Calculated properties

Task: estimate the HSE06 ΔSCF on r2SCAN+rVV10 geometries result for a surface N atom (bonded to H and Si, and to Hf of the adsorbate; donating an H bond to N; 0.1 Å above the adsorbate-free surface's top heavy atom) beside the adsorbed product of the step N-H* + HfCp(NMe2)3 → N-Hf(C5H5)(NMe2)2* + HNMe2 on β-Si3N4 (0001) facet functionalized with NH2 at 6.0/nm² and NH at 6.0/nm² (coverage 0.67 per nm²) (remark: its lab check passed, but had no case like this; the product may have lower forms).
Answer: N 1s binding energy (referenced to the vacuum level of the adsorbate-free surface, calibrated to one measured line) 400.61 eV and N 1s BE shift from the substrate signal 0.17 eV

Task: estimate the PBEsol + Boltzmann transport with a constant mean free path result for YNiAl3 [Pnma] (r2SCAN structure, axes b < a < c) (remark: the same calculation in r2SCAN missed its lab check; so anisotropic that a polycrystal's value can lie far from the mean).
Answer: apparent charge-carrier density from the modulus of the mean Hall constant at 295 K 2.42 ×10²² cm⁻³ and Hall mobility per nanometre of carrier mean free path (T = 295 K) 1.37 cm2/V·s